{"formula": "Si₄Ge₃C", "sg": "P4̄3m, no. 215", "case": "neutral C vacancy (VC), 64 atoms per supercell", "xc": "PBEsol", "mean outward NN displacement Δr around the defect [Å]": -0.240, "largest displacement magnitude among host-lattice atoms [Å]": 0.240}
{"formula": "LiTi₂O₄", "sg": "I4₁/amd, no. 141", "case": "neutral Ti vacancy (VTi), 28 atoms per supercell", "xc": "r2SCAN", "mean outward NN displacement Δr around the defect [Å]": 0.183, "largest displacement magnitude among host-lattice atoms [Å]": 0.251}